Simulation summary

Zr2TiAu (110) surface in P4/mmm, 4.4 Å film
functional: BEEF-vdW
remark: doubtful: it includes the strain energy of another functional's geometry
specific surface energy: 1.59 J/m²

BaSnO3 (barium stannate) in R-3, (11-20) surface plane, 11.4 Å film
functional: HSE12
theoretical lowest direct bandgap: 4.668 eV
lab value: bulk BaSnO3 (cubic perovskite, Pm-3m): smallest direct gap 3.5 eV (approximate)